Computed values

According to r²SCAN, S-segregated Cu(111)/W(110) coincidence interface (substitutional solute, most open Cu site, 1.11 nm² of interface per solute atom, 10:8 commensurate surface cells, in-plane rotation 5.3°, tungsten strained -0.3% and -2.3%) (remark: not checked against measurements; an idealized interface, with no sites tried inside the W) has an energy change on moving the solute from a substitutional site in bulk Cu to the segregation site of -0.51 eV.